Calculated properties

- orthorhombic RhAsSe (space group Pca21): PET-MAD-S 1.6 (machine-learned potential) bulk modulus B 135 GPa
- tetragonal intermetallic CaRu2Al3 (space group P4/mmm): PBEsol bulk modulus B 111 GPa
- defect chalcopyrite CdGa2S4 (space group I-4): PET-OMAD-S (machine-learned potential) bulk modulus B 40 GPa
- tetragonal intermetallic MoCoAl2 (space group P4/mmm): HISS (remark: not the ground state; doubtful) bulk modulus B 168 GPa
- rhombohedral BaMgS2O8 (space group R-3): PET-MAD-S 1.6+D3(BJ) (machine-learned potential) bulk modulus B 63 GPa
- monoclinic osmium ruthenium antimonide OsRuSb4 (space group P2/m): PET-MAD-S 1.6 (machine-learned potential) bulk modulus B 120 GPa
- monoclinic K2GeBr4 (space group C2/m): PBEsol bulk modulus B 17 GPa
- cubic cesium palladium hydride CsPd2H (space group Fd-3m): MACE-MPA-0 (machine-learned potential) bulk modulus B 58 GPa
- trigonal In3AlN3Sb (space group P3m1): HISS bulk modulus B 112 GPa
- tetragonal scandium iridium silicide ScIrSi3 (space group I4mm): PET-OMat-S (machine-learned potential) bulk modulus B 128 GPa
- Ba2LiO2Br (space group R-3m): SevenNet-0 (machine-learned potential) bulk modulus B 39 GPa
- tetragonal CaGa2SiN4 (space group I-42m): PBEsol bulk modulus B 152 GPa
- K2CaI4 (space group C2/m): SevenNet-l3i5+D3(BJ) (machine-learned potential) (remark: doubtful: it relaxed to a cell whose proportions differ from the given one's by over 8%) bulk modulus B 14 GPa
- rhombohedral strontium zirconium nitride SrZrN2 (space group R-3m): r²SCAN bulk modulus B 162 GPa
- tetragonal intermetallic BaPdZn3 (space group I4mm): PBEsol bulk modulus B 59 GPa
- tetragonal intermetallic MgMoIr2 (space group P4/mmm): PBEsol bulk modulus B 207 GPa
- orthorhombic LiSb3O4Cl2 (space group Amm2): PBE0 bulk modulus B 51 GPa
- rhombohedral strontium palladium selenide Sr2PdSe (space group R-3m): PET-OMat-S (machine-learned potential) bulk modulus B 35 GPa
- chalcopyrite CuGaS2 (space group I-42d): PBEsol bulk modulus B 87 GPa; vs expt.: bulk modulus 96 GPa (gallite, isothermal, static compression)
- orthorhombic Ti3Ir2ZnGaAl2 (space group Amm2): SevenNet-l3i5 (machine-learned potential) bulk modulus B 142 GPa
- SrMg5P4 (space group P-3m1): PBEsol bulk modulus B 61 GPa
- trigonal Mo6B2Ge (space group P312): PBEsol bulk modulus B 179 GPa
- trigonal ordered Cs0.5Na0.5ZnSb (space group P-3m1): HSE06 bulk modulus B 26 GPa
- tetragonal intermetallic Ir3Ga (space group P4/mmm): PBEsol bulk modulus B 298 GPa
- monoclinic La3Bi6SbAs2 (space group C2/m): PBEsol bulk modulus B 63 GPa
- tetragonal ordered RbMg0.5Cd0.5As (space group P-4m2): PBEsol bulk modulus B 26 GPa
- BaCa4Te5 (space group C2/m): r²SCAN bulk modulus B 37 GPa
- MoIrGeSi (space group P4mm): PET-OMat-S (machine-learned potential) bulk modulus B 204 GPa
- monoclinic intermetallic W5Ti3 (space group Pm): MACE-MPA-0 (machine-learned potential) bulk modulus B 202 GPa
- monoclinic SbTeSe4 (space group P2/m): PBEsol bulk modulus B 45 GPa
- Sr2Li2SiGe (space group P4mm): PBEsol bulk modulus B 36 GPa
- CaY4Se7 (space group Cm): PET-OMat-S (machine-learned potential) bulk modulus B 58 GPa